DFT results

## Mn3Ni12Sb (P4/mmm)
r2SCAN results
density of states at the Fermi level with spin-orbit coupling: 0.50 per eV per atom

## Ni1 Te6 V2 (C2/m)
r²SCAN+rVV10 results
density of states at the Fermi level with spin-orbit coupling: 0.35 per eV per atom